| crystal | space group | method | hole effective mass (harmonic mean over directions) [m_0] |
|---|---|---|---|
| InGa2Te3 | C2/m | r2SCAN+D3(BJ) | 0.422 |